DFT results

PBEsol run on As1 In4 Sb3 in I-42m finished: elastic constant C44 = 28.28 GPa, Poisson's ratio from the Hill-averaged bulk and shear moduli = 0.296, theoretical Vickers hardness (Hv, empirical model) = 3.252 GPa, speed of sound (longitudinal, polycrystalline) = 3.621 km s⁻¹, transverse wave speed cT in a polycrystalline solid = 1.950 km s⁻¹, θD from the mean sound velocity = 202.1 K
r²SCAN run on Hg5 Se1 Te4 (010) in Cm, 9.1 Å thick film (remark: doubtful: the cells may differ in a second way, such as a distortion that only some of them made, so their differences needn't come from the stated change) finished: calculated band gap = 0.94 eV
MS1 run on Sn2 V1 in I4/mcm finished: average DOS within approximately ±0.2 eV of the Fermi level = 0.658 states/eV per atom
HISS run on Co1 Ni1 Pt2 (11-20) in R-3m, 5.3 Å thick film finished: average DOS within approximately ±0.2 eV of the Fermi level = 0.131 states/eV per atom, spin polarization ratio near the Fermi energy = 31.09 %, highest spin magnetic moment among all atomic sites = 2.423 μ_B
r2SCAN+rVV10 run on In6 Re1 Se7 in R3, near configuration (remark: doubtful) finished: highest spin magnetic moment among all atomic sites = 1.055 μ_B, defect–defect interaction energy (negative if attractive) = -2.183 eV
HISS run on Hf3 S2 Se8 Ta2 in P1, Br_Se (site 1 of 8), site fraction 1/16 finished: average DOS within approximately ±0.4 eV of the Fermi level = 0.127 states/eV per atom
r2SCANh run on Ba3HfZrO7 in Cmcm (remark: doubtful: it includes the strain energy of another functional's geometry) finished: mixing energy relative to Ba3Hf2O7 and Ba3Zr2O7 in the I4/mmm structure = -0.200 meV per atom
r²SCAN run on Mo5 Nb6 W1 (001) in Immm, 20.3 Å thick film finished: calculated band gap = 0.00 eV
r2SCAN+D3(BJ)-ATM run on Cu1 O1 Y3 in Cmcm finished: average DOS within approximately ±0.4 eV of the Fermi level = 0.744 states/eV per atom
r²SCAN run on TaRu3Co2Al4 in Amm2, (010) surface, 8.4 Å film finished: calculated band gap = 0.00 eV
r²SCAN run on Al5 Ti1 in Cmmm, neutral V_Al (site 1 of 3), cell size N_atoms = 36 finished: average DOS within approximately ±0.4 eV of the Fermi level = 0.543 states/eV per atom
mTASK run on Ag2 Mg1 S2 Si1 Te2 in C2 (remark: doubtful) finished: harmonic mean of the directional hole effective masses = 1.154 m_e